We ran r2SCAN+rVV10 on intermetallic La$_2$CoNi (space group R3m) and found that its Co-site V$_{zz}$ is 0.42 ×10²¹ V/m², its EFG asymmetry parameter η at the Co site is 0.00, its unsigned quadrupole coupling constant (QCC) of Co is 4.24 MHz, its highest zero-field quadrupole resonance frequency of the Co nuclei is 0.909 MHz, its Ni-site V$_{zz}$ is 1.09 ×10²¹ V/m² and its EFG asymmetry parameter η at the Ni site is 0.00.

We ran r2SCAN+U on CoK$_2$Si$_4$O$_{10}$ (space group P-1) and found that its VBM offset between the two spin channels is 0.65 eV and its absolute difference between majority- and minority-spin CBM energies is 0.05 eV.

When intermetallic NiRhPtZn (space group I-4m2) is calculated with DFT-r2SCAN, the occupation n_3d per Ni atom is 8.7, the occupied Ni 3d band center relative to the Fermi level is -2.25 eV, the occupation n_4d per Rh atom is 8.5, the occupied Rh 4d band center relative to the Fermi level is -2.37 eV, the occupation n_5d per Pt atom is 9.2 and the occupied Pt 5d band center relative to the Fermi level is -3.44 eV.

When ordered Zr$_{0.5}$Ti$_{0.5}$S$_2$ (space group P2/m) is calculated with r2SCAN+rVV10, the incompressibility is 40 GPa.